Computed values

Janus PtSSe (P3m1), 2D sheet, 3 ML; DFT (r2SCAN) (remark: doubtful); electron affinity 5.77 eV
In2AlSb3 (P3m1), (11-20) surface, 6.7 Å film; DFT (PBE); electron affinity 4.57 eV
AlAs, thin film exposing the (110) face, film thickness ~8 Å; rVV10; electron affinity 4.32 eV
HfSSe (P3m1), 2D sheet, 4 ML; PBE+D3(BJ) (remark: doubtful); electron affinity 5.15 eV
zincblende AlN, (110) facet, 12.4 Å thick film; DFT (LDA); electron affinity 3.30 eV [experiment: AlN (wurtzite, P63mc): electron affinity = 1.9 eV (298 K)]
YScN2 (P4/mmm), (110) surface, 9.5 Å film; DFT (PBE); electron affinity 3.01 eV
SnGeSi4 (Imm2), (010) facet, hydrogen-terminated film, 4.0 Å thick; DFT (PBEsol); electron affinity 3.27 eV
In2Ga2AlP5 (R3m), (11-20) facet, 7.9 Å thick film; DFT (PBEsol); electron affinity 4.15 eV
geikielite (MgTiO3), (0001) facet, 18.5 Å thick film; DFT (PBEsol); electron affinity 2.34 eV
wurtzite CdS, (10-10) facet, 3.6 Å thick film; HSE06@PBE; electron affinity 3.58 eV [experiment: CdS (P63mc): electron affinity = 4.5 eV]
LaSeBr (Pnma), (010) facet, 6.8 Å thick film; DFT (PBE); electron affinity 4.19 eV
Ga3As2Sb (Imm2), (100) facet, 4.1 Å thick film; PBE0@PBE; electron affinity 3.08 eV